DFT results

compound	space group	functional	result
MgZn2Rh3O8	R-3m	r2SCAN	volume dependence of the magnetic moment, ∂ln m/∂ln V 0.60; bulk modulus (K) 185 GPa
Sc2TeO6 (scandium tellurate)	P321	r2SCAN	splitting of the top two valence bands 0.00 eV
C16H10F2N2	P21/c	r²SCAN+rVV10	average volume per atom 9.4 Å^3/atom
BaMnV2O8	P-3	HSE06	magnitude of the largest Mn magnetic moment within atomic spheres 2.58 μ_B